Compound, Symmetry, Theory, Result
skutterudite Ru₄EuP₁₂, -, r2SCAN, Eu magnetic moment 6.65 μB
monoclinic C₁₃H₁₀BrN₃, P2₁, r2SCAN+rVV10 shifted to the HSE06 gap, RI (long-wavelength limit) 1.90; electronic dielectric constant 3.62; refractive index at 589 nm 1.99; Δn (long-wavelength limit) 0.409; birefringence Δn at 589 nm 0.486; Abbe number 13
Nb2NiRh, I4/mmm, r2SCAN, imaginary dielectric function ε_2 (interband only) at 0.5 eV 74; imaginary dielectric function ε_2 (interband only) at 0.75 eV 43; imaginary dielectric function ε_2 (interband only) at 1 eV 42; imaginary dielectric function ε_2 (interband only) at 1.25 eV 43; imaginary dielectric function ε_2 (interband only) at 1.5 eV 48; imaginary dielectric function ε_2 (interband only) at 2 eV 31
monoclinic Y₆BTe₅, C2/m, r2SCAN+rVV10, imaginary dielectric function ε_2 (interband only) at 0.5 eV 10; imaginary dielectric function ε_2 (interband only) at 0.75 eV 3.5; imaginary dielectric function ε_2 (interband only) at 1 eV 4.1; imaginary dielectric function ε_2 (interband only) at 1.25 eV 4.9; imaginary dielectric function ε_2 (interband only) at 1.5 eV 4.0; imaginary dielectric function ε_2 (interband only) at 2 eV 6.2
monoclinic Ba₂SiAs₂, P2₁/c, r2SCAN+rVV10, stiffness coefficient c11 79.2 GPa; stiffness coefficient c12 24.3 GPa; stiffness coefficient c13 16.8 GPa; stiffness coefficient c22 70.7 GPa; stiffness coefficient c23 20.9 GPa; stiffness coefficient c33 91.0 GPa
orthorhombic K₅O₂I, Cmcm, r2SCAN+rVV10, theoretical band gap E_g 1.08 eV
hexagonal Ag₆Pd₃La₂, P6̄2m, r2SCAN, small-sphere absorption in water over the 400–700 nm range 21 μm²/μm³; small-sphere absorption in water over the 700–1350 nm range 6.4 μm²/μm³
orthorhombic Cu₂Pt₅Ge, Pbam, r2SCAN, real part of the dielectric function at 633 nm -8.7; imaginary part of the dielectric function at 633 nm 22
Ag4MnTe4, I-42m, r2SCAN+rVV10, V_zz(Mn) -0.30 ×10²¹ V/m²; asymmetry parameter η of the Mn EFG tensor 0.24; magnitude of the Mn quadrupole coupling constant 2.42 MHz; highest nuclear quadrupole resonance frequency of manganese 0.717 MHz; V_zz(Te) 9.59 ×10²¹ V/m²; asymmetry parameter η of the Te EFG tensor 0.03
tetragonal Fe₂BiCaO₆, I4mm, HSE06, maximum absolute site-projected moment within Fe spheres 3.58 μB
Hf3NiPd2Ga3, P-6, r2SCAN, Drude plasma energy ħΩ_p 1.59 eV; square root of the mean-square Fermi velocity 2.86 ×10⁵ m/s; ρ_0λ product 63.0 ×10⁻¹⁶ Ω m²; lowest Drude plasma frequency 0.58 eV; maximum plasma frequency 2.64 eV; ρλ along the most favorable axis 23.9 ×10⁻¹⁶ Ω m²
orthorhombic Al₃Ir₂NiHfSc₂, Amm2, r2SCAN, mean Sc Bader volume 10.4 Å³; mean Hf Bader volume 13.4 Å³; mean Ni Bader volume 26.0 Å³; mean Ir Bader volume 30.1 Å³; mean Al Bader volume 9.4 Å³